First-principles data

a-Si<sub>3</sub>N<sub>4</sub> with 4.3 NH<sub>2</sub>/nm² and 4.3 NH/nm², reaction N-H* + HfCl4 → N-HfCl3* + HCl at a full inhibitor layer of hexafluoroacetylacetone (enol) (bound by Hhfac + NH2* → C5HO2F6* + NH3; 1.7 per nm²), at a gas pressure of 10 Pa, in a 1.16 nm² simulation cell by transition-state theory on rev-vdW-DF2//r2SCAN+rVV10 (remark: not checked against measurements; its edge-sharing tetrahedra may be unusually reactive; one patch of a glass that a learned potential made; the slab has a lower form; with estimated vibrations) -> log10(r<sub>net</sub> / s⁻¹) per site at 150 °C, competing reactions neglected -14.1, log10(r<sub>net</sub> / s⁻¹) per site at 250 °C, competing reactions neglected -11.7, log10(r<sub>net</sub> / s⁻¹) per site at 350 °C, competing reactions neglected -10.1
the reaction Al(iPr-amd)(C2H5)2* → Al(C2H5)2* + iPr-amd* on Al/Co-terminated CoAl(110), iPr-amd: N,N'-diisopropylacetamidinate by harmonic transition-state theory on RPBE//rev-vdW-DF2 (remark: the reactant is unbound in this method, so this means little) -> log10 k<sub>fwd</sub> (s⁻¹) at 200 °C 13.0, log10 k<sub>fwd</sub> (s⁻¹) at 300 °C 13.1, log10 k<sub>fwd</sub> (s⁻¹) at 400 °C 13.1
(100) surface of silicon, initially bare with p(2×2) buckled dimers, after addition of 13.5 fluorine atoms per square nanometer, one impact of a neutral 50 eV Ar atom, incident at 75° from the normal, on a line that passes 1.42 Å from F 0.9 Å above the top and 1.69 Å from F 0.3 Å above the top, slab at 0 K by r2SCAN molecular dynamics (remark: not checked against measurements; one trajectory, not a mean) -> number of substrate bonds left broken 0.00
the reaction Nb(CH3O)2* → Nb(CH3O)* + CH3O* on Si-terminated NbSi2(10-12) by RPBE//rev-vdW-DF2 (remark: this method puts whole depositions too far uphill) -> energy of reaction with all species adsorbed separately -0.33 eV